{"formula": "Hf3WSi2", "sg": "C2", "xc": "GGA-PBE", "avg. NN distance at the Hf site (15 neighbors) [angstrom]": 3.115}